Computed values

| Crystal | System | Method | Remark | Δ$_r$H(298 K) [kJ mol⁻¹] |
|---|---|---|---|---|
| gas-phase reaction HfCpCl3 + Si(NH2)(OSiH3)3 → Hf(NH2)CpCl2 + SiCl(OSiH3)3 | second reactant: a molecular model of an amino group on oxide; surface modeled: silicon oxynitride | r2SCAN-D4//ωB97X-D3(BJ) | not checked against measurements | 53.5 |
| metathesis reaction TaF$_5$ + SiH$_2$I$_2$ → TaF$_4$I + SiH$_2$FI in the gas phase | - | CCSD(T)//ωB97X-D3(BJ) | not checked against measurements | -7.8 |
| the gas-phase oxidative addition RhCl(CO) + H2O → RhH(OH)Cl(CO) | - | PBE0-D3(BJ)//ωB97X-D3(BJ) | the same calculation in ωB97M-V missed its lab check on transition metals' reaction enthalpies | -2.0 |
| gas-phase ligand exchange Pt(MeCp)(CH3)3 + SiH3N(CH3)2 → Pt(N(CH3)2)(MeCp)(CH3)2 + SiH3CH3 | - | PW6B95-D3(BJ)//ωB97X-D3(BJ) | not checked against measurements | 69.4 |
| gas-phase reaction WF6 + SiH3OSiOSiH3 → W(SiF(OSiH3)2)F5 | second reactant: a molecular model of a twofold Si, which is a silylene; surface modeled: silica | r2SCAN-D4//ωB97X-D3(BJ) | not checked against measurements | -138.2 |
| the gas-phase reaction Al(CH3CH(CH2)CH3)2(MeCp) → Al(CH3CH(CH2)CH3)(MeCp)(CH3) + CH3CHCH2 | - | RPBE//PBE0-D3(BJ) | not checked against measurements | 36.8 |
| gas-phase reaction CH3CHCHC(CH3)O → CH3CHCHCO + CH3 | - | CCSD(T)//PBE0-D3(BJ) | - | 358.4 |
| gas-phase reaction Al(CH3CH(CH2)CH3)2(hfac) → Al(CH3CH(CH2)CH3)2 + hfac | hfac: hexafluoroacetylacetonate | optB88-vdW//PBE0-D3(BJ) | not checked against measurements | 567.7 |
| gas-phase reaction Hf(CH3)2Cp2 + Si(O)(OSiH3)2 → Hf(OSi(CH3)(OSiH3)2)(CH3)Cp2 | second reactant: a molecular model of a silanone, which is an Si=O; surface modeled: silica | PBE0-D3(BJ)//ωB97X-D3(BJ) | not checked against measurements | -399.2 |
| gas-phase reaction MoCl5 + C6H5OH → Mo(OC6H5)Cl4 + HCl | second reactant: a molecular model of a phenolic hydroxyl; surface modeled: an oxidised carbon mask, or a resist | PW6B95-D3(BJ)//ωB97X-D3(BJ) | not checked against measurements | -27.3 |
| the gas-phase ligand exchange SiH3N(CH3)2 + Zn(C2H5)2 → SiH3CH2CH3 + Zn(N(CH3)2)(C2H5) | - | CCSD(T)//ωB97X-D3(BJ) | not checked against measurements | 10.1 |
| metathesis reaction IrF$_6$ + Si$_2$H$_6$ → IrHF$_5$ + SiH$_3$SiH$_2$F in the gas phase | - | PBE0-D3(BJ)//ωB97X-D3(BJ) | not checked against measurements; strong spin-orbit coupling is left out | -122.2 |